Crystal  Case  Functional  Remark  Result
Al(iPr-amd)Cl2 adsorbed on Al/Cu-terminated θ-CuAl2(101)  iPr-amd: N,N'-diisopropylacetamidinate  r2SCAN+rVV10//rev-vdW-DF2  the same calculation in rev-vdW-DF2 missed its lab check on binding energies  adsorption Gibbs free energy ΔG_ads(T, p) at T = 200 °C and p = 10 Pa, harmonic approximation 0.21 eV; adsorption Gibbs free energy ΔG_ads(T, p) at T = 300 °C and p = 10 Pa, harmonic approximation 0.52 eV; adsorption Gibbs free energy ΔG_ads(T, p) at T = 400 °C and p = 10 Pa, harmonic approximation 0.84 eV
amorphous oxide with a metal composition of In:Ga:Zn = 1:3:2  O atom (bonded to 1 In, 1 Ga and 1 Zn; 3.35 Å from the defect) at interstitial H (charge -1; as H on metal; nearest metals Ga at 1.8 Å, In at 1.9 Å, Ga at 3.1 Å, Ga at 3.3 Å and Ga at 3.3 Å)  r²SCAN  such values missed their lab check; a learned potential made the glass; usually not the lowest form at this charge; includes a lasting rearrangement of the glass  ¹⁷O NMR quadrupolar coupling parameter C_Q 4.81 MHz; η (EFG) 0.43
Rh(Me-amd)(CO)₂(g) + CH₃(g) → Rh(CH₃NC(CH₂)NCH₃)(CO)₂(g) + CH₄(g)  Me-amd: N,N'-dimethylacetamidinate  PW6B95-D3(BJ)//ωB97X-D3(BJ)  the same calculation in ωB97M-V missed its lab check on transition metals' reaction enthalpies  298 K reaction enthalpy -42.8 kJ mol⁻¹
polar orthorhombic (Pca21) Hf0.5Zr0.5O2 with Sc on 3.12% of the cation sites and P on 3.12% of the cation sites  stress-free, one quasi-random Hf15Zr15ScPO64 cell, uniform polarization reversal with the polar and spacer layers swapping roles  HSE06 on r2SCAN+rVV10 geometries  not checked against measurements; may be too low, as this method's own top may lie elsewhere  energy barrier for polarization reversal 41.7 meV per formula unit
InGaZnO₄ in the amorphous state  reaction Ga-O + CH3OH → Ga-OCH3 + H-O of one molecule with one Ga-O bond, at one 1.86 Å bond picked as typical, with the attacked Ga bonded to 5 O, and the leaving O to 2 Ga, 1 In and 1 Zn at angles of 91°, 100° and 158° to the bond  transition-state theory on r2SCAN+rVV10  not checked against measurements; a learned potential made the glass; other bonds change too; the attacked bond doesn't fully break; no tunnelling or back reaction  log10 of the frequency factor in s⁻¹ at 25 °C, zero-point term included 14.1; log10 of the frequency factor in s⁻¹ at 400 °C, zero-point term included 13.6; log10 of the frequency factor in s⁻¹ at 900 °C, zero-point term included 13.4
dissociation of adsorbed Al(N(CH₃)₂)(cyclopentadienyl) into adsorbed Al(cyclopentadienyl) and adsorbed N(CH₃)₂ on the Al-terminated (101̄1) surface of Ni₂Al₃  -  rev-vdW-DF2  this method puts whole depositions too far uphill  energy change of the surface reaction, each species adsorbed on its own 0.00 eV
polar Pca2₁ HfO₂ with cation-site Y and anion-site H fractions of 3.12% and 1.56% respectively  stress-free, one quasi-random Hf31YO63H cell  r2SCAN+rVV10  -  effective number of nearest neighbors of H 3.0; average bond length of H 2.132 Å
w-aluminum nitride  Zr(Al)–S(N) center, charge +1, spin 1/2, about Cs symmetry, nucleus: Al with 3 N at 1.85 to 1.86 Å and 1 S at 2.20 Å, 3.83 Å from the atom with the most spin  HSE  the isotropic part lacks core polarization  isotropic ²⁷Al HFCC 31.3 MHz; ²⁷Al anisotropic hyperfine constant b (A∥ = a + 2b) 2.81 MHz
pristine NiAl(110)  ordered monolayer of the thiol C8H18S (R-SH → RS* + ½ H2, R = octyl)  BEEF-vdW on rev-vdW-DF2 geometries  this kind of calculation missed its lab check  packing density with the lower energy per molecule (3.46 vs. 4.33) 3.46 molecules/nm²
one Cl atom replacing one O atom in amorphous Ga-Zn oxide (Ga:Zn atomic ratio 1:5)  at an O site originally bonded to Zn at 1.82 Å, Zn at 2.05 Å, Zn at 2.12 Å, Zn at 2.18 Å  HISS  a learned potential made the glass; not checked against measurements; one site in one model; includes a lasting rearrangement of the glass  reaction energy for filling the oxygen vacancy with ½Cl₂ (charge state 0 → +1, Fermi level at the CBM, negative if favorable) -2.86 eV; reaction energy for filling the oxygen vacancy with ½Cl₂ (charge state +2 → +1, Fermi level at the CBM, negative if favorable) -3.88 eV
pristine (101̄0) surface of wurtzite ZnO  ordered monolayer of the thiol C2H6S (R-SH → RS* + H*, R = ethyl, H* on a surface anion), 2.98 molecules per nm², 1 per cell  BEEF-vdW on rev-vdW-DF2 geometries  not checked against measurements  SAM formation energy per molecule vs the unfunctionalized surface and gas-phase precursor (negative if exothermic) -1.85 eV
zirconium-doped wurtzite ZnO (4.17% of the cation sites) with 4.17% compensating cation vacancies  stress-free, one quasi-random Zn44Zr2O48 cell  r2SCAN+rVV10  not checked against measurements  a-axis lattice parameter 3.247 Å; c-axis length 5.137 Å